DFT results

formula; case; functional; remark; result
oxygen vacancy in TiN(001)/m-HfO2(010)/TiN(001) stack with oxygen content raised by 3.7 atoms per nm²; in m-HfO2, 6.7 Å from the outermost atomic plane of the electrode at interface 1, coordinated by 3 Hf, 9.4×10¹³ cm⁻²; DFT-r2SCAN; "one site in one model; includes a wider rearrangement of the stack; a lone defect's would differ; not checked against measurements"; "E_f at the electrode's E_F (O2 molecule reference) 5.60 eV; scavenging energy to move this site's O into the electrode (negative if favourable), on an inner site of the electrode's N, which is pushed towards the interface or into it 6.52 eV; gettering energy of this site's O at pre-existing N vacancies in the electrode (negative = favorable) 1.25 eV; E(O moved to nearer interface) − E(O at this site) 3.28 eV"
O-vacancy defect in an electrode/orthorhombic Hf0.5Zr0.5O2/electrode sandwich (both electrodes TiN(111), extra O: 5.6 atoms nm⁻²); 6.3×10¹³ defects/cm² in orthorhombic Hf0.5Zr0.5O2, on sites bonded to 2 Hf and 2 Zr, 8.9 Å from the electrode's outermost atomic layer at interface 1; LAK; "one site in one model; not checked against measurements"; "E_f at the electrode's E_F (O2 molecule reference) 6.26 eV; E_scav(O), this site → interstitial in the electrode interior (negative = exothermic) 7.73 eV; gettering energy of this site's O at pre-existing N vacancies in the electrode (negative = favorable) 1.42 eV; E(O moved to nearer interface) − E(O at this site) 1.72 eV"
O site occupied by N in a stack of amorphous Al2O3 between two Mo(110) contacts with an extra 6.2 O per nm²; in a-Al2O3, 5.2 Å from the outermost atomic plane of the electrode at interface 1, coordinated by 3 Al, 8.9×10¹³ cm⁻²; DFT-r2SCAN; "one site in one model; not checked against measurements"; defect formation energy, E_F set by the metal electrode, μ from the total energies of the N2 and O2 molecules 3.93 eV
Al on Hf's site in a stack of amorphous HfO2 between Ti3AlC(001) electrodes; 2.9 Å from the electrode's outer plane at interface 1, at a site bonded to 1 Al + 5 O, 7.2×10¹³ per cm²; DFT-r2SCAN; "one site in one model; includes a wider rearrangement of the stack; not checked against measurements"; formation energy at the electrode's Fermi level, against fcc Al and hcp Hf 1.26 eV